Calculations on the step along [001] on the (110) surface of RuAl in Pm-3m (one-layer step without reconstruction, taken from a (430) vicinal with 14.7 Å terraces, most stable PBEsol edge at the centre of the chemical potential window, lowest coordination at Al (CN 8), 0.5 more Al per period along the step than bulk and terraces account for, averaged across Al atoms of CN 10, counting neighbours out to 3.09 Å) with PBEsol yield an atomic shift from the bulk-truncated position perpendicular to the vicinal plane (positive toward the vacuum) of -0.04 Å and an average bond length change relative to bulk of -0.5 %. With PBEsol, we obtain for the step along [001] on the (110) surface of MoSi2 (C11b structure, unreconstructed, one layer high, from the vicinal (320) surface with terraces 11.3 Å wide, mean over the Si atoms with 8 neighbours within 3.13 Å) an atomic shift from the bulk-truncated position perpendicular to the vicinal plane (positive toward the vacuum) of -0.02 Å and an average bond length change relative to bulk of -0.3 %. With PBEsol, we obtain for the open step along [11-2] on the (111) surface of CoSi2 (fluorite structure, unreconstructed, terrace ending in a whole Si-Co-Si layer, one layer high, from the vicinal (375) surface with terraces 9.4 Å wide, third lowest-energy edge termination in PBEsol at midway chemical potentials, whose least coordinated atom is Co with 4 neighbours, with 1 fewer Si atom per period than the crystal and its terraces would have, for the Co atom with 4 neighbours within 2.76 Å) an atomic shift from the bulk-truncated position perpendicular to the vicinal plane (positive toward the vacuum) of -0.16 Å, an average bond length change relative to bulk of -2.9 % and an occupied d-band center relative to the Fermi level of -1.56 eV. With PBEsol, we obtain for the step along [1-11] on the (110) surface of NiAl in Pm-3m (unreconstructed, one layer high, from the vicinal (5 4 -1) surface with terraces 10.5 Å wide, for the Al atom with 8 neighbours within 2.98 Å) an atomic shift from the bulk-truncated position perpendicular to the vicinal plane (positive toward the vacuum) of -0.07 Å and an average bond length change relative to bulk of -0.7 %.